Computed values

When WO2F2 adsorbed on W(110) is calculated with r²SCAN+rVV10//rev-vdW-DF2 (remark: the same calculation in rev-vdW-DF2 missed its lab check on binding energies), the adsorption free energy in the harmonic approximation at 200 °C and 10 Pa is -2.97 eV, the adsorption free energy in the harmonic approximation at 300 °C and 10 Pa is -2.69 eV and the adsorption free energy in the harmonic approximation at 400 °C and 10 Pa is -2.41 eV.